{"compound": "TiHf3Si2Ge2", "space_group": "Fmmm, No. 69", "method": "LDA", "remark": "doubtful: it includes the strain energy of another functional's geometry", "mixing energy relative to Ti2SiGe and Hf2SiGe in the Pmmm structure [meV atom⁻¹]": 18.68}